DFT results

Compound; Symmetry; Case; Functional; Remark; Result
HfSiC2; #156; -; DFT-LDA; doubtful: it includes the strain energy of another functional's geometry; formation energy from the elements -0.05 eV/atom
MgBi2Se4; -; two-dimensional (2D) nanosheet; HSE06@PBE; -; calculated band-gap energy 1.34 eV